Calculated properties

crystal	case	method	remark	result
the reaction MoOCl3* + Si* → MoOCl2* + SiCl* on Mo(110) precovered with 10.7 Si per nm²	1.12 nm² cell	rev-vdW-DF2	this method missed its lab check on clean surfaces' barriers; the surface itself rearranges	difference in gas-referenced transition-state energy between the covered and clean surfaces (covered − clean) 2.42 eV
adsorbate-free MgO(100)	ordered monolayer of the thiol C10H5F17S (R-SH → RS* + H*, R = 1H,1H,2H,2H-perfluorodecyl, H* on a surface anion)	BEEF-vdW on rev-vdW-DF2 geometries	not checked against measurements; a small difference, which magnifies errors; at one density or more, protons moved, so the layer isn't quite the equation's product	ΔE$_{rxn}$ per additional molecule for a coverage change from 2.84 to 3.25 nm⁻² (exothermic if negative) -1.1 eV; ΔE$_{rxn}$ per additional molecule for a coverage change from 3.25 to 3.79 nm⁻² (exothermic if negative) -2.0 eV
monoclinic hafnium oxide	hydrogen interstitial neighboring substitutional magnesium on the hafnium site (H$_{\mathrm{i}}$–Mg$_{\mathrm{Hf}}$), net spin moment: 1 μB for charge 0, 0 μB for charge -1	r2SCAN meta-GGA	one charge is never the lowest (negative U)	configuration coordinate displacement ΔQ for the 0/-1 transition 2.98 amu^½ Å; largest atom displacement on changing charge state, 0/-1 0.23 Å
the gas-phase silylation YCp3 + SiH4 → Y(SiH3)Cp2 + CpH	-	ωB97X-D3(BJ)	-	ΔS‡(298 K, 1 bar) relative to separated reactants on the singlet surface -139.7 J/(mol K); ΔZPVE from the separated reactants to the singlet TS 2.0 kJ mol⁻¹